Computed values

crystal, case, method, remark, "activation energy of the reaction from the adsorbed state, from the local Arrhenius slope at 250 °C [eV]", log10 of the rate constant from the adsorbed state in s⁻¹ at 250 °C, log10 of the reverse rate constant in s⁻¹ at 250 °C, log10 of the reactive sticking coefficient at 250 °C
"methylated a-SiO2 representing SiOCH, with surface densities of 2.8 nm⁻² for Si-CH3 and 1.4 nm⁻² for OH", "reaction O-H* + Hf(MeCp)2Me2 → O-Hf(MeCp)2Me* + CH4 (Hf(MeCp)2Me2 = dimethylbis(methylcyclopentadienyl)hafnium), 1.45 nm² supercell, gas pressure 10 Pa", transition-state theory on ωB97M-V//r2SCAN+rVV10, r2SCAN+rVV10 missed its lab check on sticking probabilities; one patch of a glass that a learned potential made; the slab may have a lower form, 0.42, 7.2, -13.0, -3.1